GaGe₂Sb (I4̄2d) by r2SCAN+rVV10 => blueshift of the highest-frequency Raman-active mode under 1% linear compression 12.4 cm⁻¹